Simulation summary

formula  symmetry  system  theory  remark  result
amorphous In-Zn oxide (In:Zn = 1:1)  -  O atom (neighbours Zn at 2.02 Å (which has 4 O), In at 2.12 Å (5 O), In at 2.16 Å (5 O), Zn at 2.26 Å (4 O); 1.61 Å from the defect) at an O vacancy (charge +2; the missing O was bonded to 2 In and 2 Zn; nearest metals Zn at 2.1 Å, Zn at 2.2 Å, In at 2.3 Å, In at 2.8 Å and In at 3.3 Å), 1 eV broadening, energy scale calibrated to ZnO's measured peak  r2SCAN with a full core hole  such values missed their lab check; a learned potential made the glass  O K-edge XANES onset energy at σ = 0.25 Mb 531.63 eV; E_centroid (O K-edge XAS, 528–548 eV) 538.07 eV; location of the 1st of 3 maxima in the O K-edge absorption cross-section 533.0 eV; O K-edge XAS peak position (peak 2 of 3) 535.8 eV; O K-edge absorption peak energy (3rd of 3 peaks) 538.5 eV
gas-phase ligand-exchange reaction RhHF₅ + BH₃ → RhH₂F₄ + BH₂F  -  -  ωB97X-D3(BJ)  -  B-F distance (new bond, second product) 1.32 angstrom; Mayer's bond order for the new boron-fluorine bond in the second-listed product 1.21; partial atomic charge of boron in the second product (Hirshfeld method) 0.26 e
amorphous Ga-Zn oxide (Ga:Zn = 1:1)  -  Ga atom (bonded to 4 O at 1.79 to 1.94 Å), defect-free, quenched sample 6  LAK on r2SCAN geometries  such values missed their lab check; a learned potential made the glass  ⁷¹Ga quadrupolar coupling constant C_Q 17.5 MHz
ordered Hf₀.₅Zr₀.₅O₂  No. 7  Rh-for-Hf substitution (Rh(Hf)), total magnetic moment 1 μB for q = 0 and 0 μB for q = -1  DD-r2SCAN  the host also self-traps holes; such values missed their lab check  luminescence band width at 0 K for capture of a hole by the defect with charge -1 0.51 eV
WN (tungsten mononitride)  No. 221  chlorine trapped by the nitrogen vacancy, chlorine with 4 W and 8 N in its coordination shell  RPBE on rescaled r2SCAN geometries  not checked against measurements; the lowest interstitial has a host atom off its site, which may take a high barrier to reach; in the undisturbed crystal it would dissolve less, bind to vacancies much more strongly and perhaps move faster  vacancy trapping energy of interstitial chlorine neglecting zero-point energy (positive when trapping is favorable) 3.16 eV; Eb(Cl–vacancy) for interstitial Cl (positive = bound, incl. r²SCAN ZPE) 3.16 eV
F-terminated wurtzite ZnO(101̄0) with 11.9 F/nm²  -  ligand transfer F* + Al(CH3)3 → CH3* + AlF(CH3)2, which hands CH3 to a top Zn atom (originally bonded to 4 F and 1 O; already with 1 CH3 in place of as many F; already 4.5 Å from its original site), surface unit cell of 1.34 nm²  RPBE//r2SCAN+rVV10  not checked against measurements; the surface is metastable, as it has a lower form  relative energy of the most stable bound configuration found, referenced to the separated reactants -1.14 eV; ΔE_reaction, most strongly bound state found to noninteracting products 0.86 eV
amorphous ternary oxide containing gallium and zinc in a mole ratio of 1 to 5  -  Zn atom (with a share of the trapped electrons; neighbours O at 2.00, 2.05 and 2.12 Å; nearest metal Zn at 2.61 Å; 1.41 Å from the defect) at an O vacancy (charge 0; the missing O was bonded to 1 Ga and 3 Zn; nearest metals Zn at 1.4 Å, Zn at 1.8 Å, Zn at 1.9 Å, Ga at 3.0 Å and Zn at 3.4 Å)  r2SCAN ΔSCF  not checked against measurements; a learned potential made the glass; includes a lasting rearrangement of the glass  Zn 2p BE shift vs. mean Zn BE of the defect-free film -0.19 eV
gas-phase protolysis Ru(acac)3 + HI → Ru(acac)2I + Hacac  -  Hacac: acetylacetone (enol), acac: acetylacetonate  r2SCAN-D4//ωB97X-D3(BJ)  the same calculation in ωB97M-V missed its lab check on transition metals' reaction enthalpies  molar reaction enthalpy ΔrH at T = 298 K 52.7 kJ/mol
C (carbon)  No. 227  defect pair of H at an interstitial site and a substitutional As atom (Hᵢ–As(C)), total magnetic moment 1 μB for q = +1 and 0 μB for q = 0, metastable configuration at q = +1  r2SCAN  the pair isn't bound at some charges; such values missed their lab check  photoluminescence linewidth at 0 K for recombination of a conduction-band electron with the defect in charge state +1 0.40 eV; luminescence band width at 0 K for capture of a hole by the defect with charge 0 0.33 eV
Zr  P63/mmc  -  r2SCAN  -  cell parameter a 3.246 angstrom; cell length c 5.153 angstrom
dissociation step *Mo(PF₂)(PF₃)₃ → *Mo(PF₂)(PF₃)₂ + *PF₃ on the (110) facet of Mo  -  -  RPBE//rev-vdW-DF2  no saddle, as the path falls straight to the products  forward barrier on the proposed reaction coordinate, measured from the adsorbed reactant 0.22 eV
SiGe (F-43m) with Be on 6.25% of the Ge sites (1.5×10²¹ cm⁻³)  -  ordered alloy, periodic array of neutral dopants, at the undoped r2SCAN lattice, no spin-orbit coupling  HSE06 on r2SCAN geometries  this method missed its lab check  hole Drude effective mass 0.387 m₀; ωp (unscreened) 3.23 eV